Computed values

At the r2SCAN shifted to the HSE06 gap + spin-orbit coupling level, tetragonal Rb2TeI6 in No. 128 shows a calculated absorption onset energy minus bandgap of 0.25 eV, an E_onset (direct absorption, α = 10/μm) of 2.16 eV, a direct absorption coefficient at 589 nm of 5.9 per μm and an ideal solar cell efficiency for a 0.5 μm thick absorber with direct absorption only of 18.7 %.